{"compound": "bare (001) surface of monoclinic HfO2", "system": "surface Hf atom (bonded to 4 O, and to Cl of the adsorbate; 0.5 Å below the adsorbate-free surface's top heavy atom) beside reacted MoO2Cl2 (split into ClMoO2 (on Hf and O) and Cl (on Hf)), surface coverage 0.95 nm⁻²", "method": "HSE06 ΔSCF on r²SCAN+rVV10 geometries", "remark": "its lab check passed, but had no case like this; the surface is metastable, as it has a lower form; its calibration, in a metal, may not carry over; other products may be lower; less sure for a transition metal in a compound", "Hf 4f7/2 BE (vs. E_vac of the adsorbate-free surface, one-point calibration to experiment) [eV]": 22.29}